crystal & space group & method & estimated energy of the first Ce³⁺ 4f–5d absorption band [eV] \\
\hline
Li3LuBr6 & C2 & r2SCAN+U ΔSCF, scaled to measurement & 3.44 \\